Computed values

Task: estimate the DFT-LDA result for a neutral Te vacancy in Zr2S3Te (C2/m) (36-atom cell, from the pure elements) (remark: doubtful: it includes the strain energy of another functional's geometry).
Answer: formation energy E$_f$ 2.20 eV

Task: estimate the r²SCAN result for the neutral Tl self-interstitial in pseudo-hollandite TlCr$_5$Se$_8$ (28-atom simulation cell).
Answer: net μ$_{spin}$ per cell 31 Bohr magnetons and highest spin moment of any atom 3.174 Bohr magnetons

Q: What does OFR2 give for a neutral Ge monovacancy (12-fold site) in Sc$_{10}$Ge$_4$N$_3$ (I4/mmm, #139) (34-atom simulation cell)?
A: The electronic DOS in a window of about ±0.4 eV centered on the Fermi energy is 0.689 states/eV per atom.

Task: estimate the r²SCAN result for ScFeAl2 (P4/mmm).
Answer: net magnetic moment μ 0.71 μB/atom

Q: What does MACE-MPA-0 (machine-learned potential) give for Mg2NiCoSb2 (Ibam)?
A: The Debye temperature (elastic) is 259.1 K.

Q: What does HSE give for Ta-site Zr in TaNbMo$_2$ (P4/mmm, #123) (1 in every 8 substituted)?
A: The substitution energy is 0.86 eV.

Task: estimate the PBEsol+D3(BJ) result for the (010) AgCd$_2$GaSe$_4$ surface (Cm, #8) (6.3-Å-thick slab) (remark: doubtful: it includes the strain energy of another functional's geometry).
Answer: surface energy 0.56 J/m²

Q: What does PBEsol+D3 give for the (010) SrMg$_2$O$_3$ surface (Immm, #71) (6.2-Å-thick slab)?
A: The E$_{vac}$ − E$_{CBM}$ is 1.37 eV.

Task: estimate the r2SCAN+D3(BJ) result for a neutral Ru monovacancy in LiSc$_2$RuO$_6$ (P2$_1$/c, #14) (40-atom simulation cell) (remark: not the ground state).
Answer: theoretical highest occupied to lowest unoccupied eigenvalue gap 0.000 eV

Q: What does r²SCAN give for Zn-site Sn (14-fold site) in NbCu$_2$Zn$_3$ (P4/mmm, #123) (1 in every 12 substituted)?
A: The substitution energy is 0.64 eV.

Task: estimate the r²SCAN result for SrAuP (P2$_1$3, #198).
Answer: m$_h$* (harmonic average over directions) 0.647 m0

Q: What does PET-OMat-S (machine-learned potential) give for a neutral Na-on-K antisite in KNaSmNbO5 (P4/nmm) (36-atom cell, from the pure elements)?
A: The formation energy E$_f$ is 0.32 eV.

Q: What does r²SCAN give for Mo-site Ag in MoO$_3$-II (1 in every 8 substituted)?
A: The net μ$_{spin}$ per cell is 3 Bohr magnetons and the highest spin moment of any atom is 1.746 Bohr magnetons.

Q: What does HSE06@PBE give for the (11-20) LiBC surface (P6$_3$/mmc, #194) (8.2-Å-thick slab)?
A: The theoretical minimum direct energy gap is 1.867 eV.

Q: What does r²SCAN give for the (010) surface of ZrGeO4 (P21/c) (7.0 Å film)?
A: The IP is 7.74 eV.

Q: What does vdW-DF2 give for a two-dimensional crystal of MoReS$_4$ (Cm, #8) (2 monolayers) (remark: doubtful)?
A: The E$_{vac}$ − E$_{CBM}$ is 4.78 eV.